rhombohedral Al4C3 was studied in DFT-r2SCAN, where its percent change in lattice parameter a per 1% change in volume equals 0.33 and its % change in c per 1% change in cell volume equals 0.35.

Within DFT-r2SCAN, ZnMgSeS [R3m, no. 160] is found to have a percent change in lattice parameter a per 1% change in volume of 0.33 and a % change in c per 1% change in cell volume of 0.34.

Within r2SCAN+rVV10, CaSn2O3 [Pnma] is found to have a percent change in lattice parameter a per 1% change in volume of 0.11, a relative change in lattice constant b (%) for a volume expansion of 1% of 0.54 and a % change in c per 1% change in cell volume of 0.34.

Within DFT-r2SCAN, VNbO5 [Pnma, no. 62] is found to have a percent change in lattice parameter a per 1% change in volume of 0.29, a relative change in lattice constant b (%) for a volume expansion of 1% of 0.29 and a % change in c per 1% change in cell volume of 0.42.

Within DFT-r2SCAN, AlB2-type TiB2 [P6/mmm] is found to have a percent change in lattice parameter a per 1% change in volume of 0.29 and a % change in c per 1% change in cell volume of 0.42.

Within DFT-r2SCAN, IrAl3 [P63/mmc] is found to have a percent change in lattice parameter a per 1% change in volume of 0.32 and a % change in c per 1% change in cell volume of 0.37.

Within r2SCAN+U, CrPdO2 [R-3m, no. 166] is found to have a percent change in lattice parameter a per 1% change in volume of 0.45 and a % change in c per 1% change in cell volume of 0.11.

Within DFT-r2SCAN, AlFe4VSi2 [R-3m, no. 166] is found to have a percent change in lattice parameter a per 1% change in volume of 0.33 and a % change in c per 1% change in cell volume of 0.34.